Computed values

We ran MACE-MPA-0 (machine-learned potential) on AlRuLa₂O₆ in R3̄ and found that its bulk modulus is 175 GPa.

When AuZr₂Y in P4mm is calculated with MACE-MPA-0 (machine-learned potential), the bulk modulus is 77 GPa.

When W2Ru2CuAl3 in P4mm is calculated with PET-MAD-S 1.6 (machine-learned potential), the bulk modulus is 169 GPa.

When BiPbAg in C2/m is calculated with MACE-MPA-0 (machine-learned potential), the bulk modulus is 42 GPa.

When Nb7Au in P4/mmm is calculated with GFN1-xTB (tight binding), the bulk modulus is 115 GPa.

When PbZnAsSb in Cc is calculated with PET-MAD-S 1.6 (machine-learned potential), the bulk modulus is 48 GPa.

When Zn₂HgCdS₄ in I4̄2m is calculated with GGA-PBEsol, the bulk modulus is 69 GPa.

When MoTaNb₂ in Pmmm is calculated with r²SCAN, the bulk modulus is 204 GPa.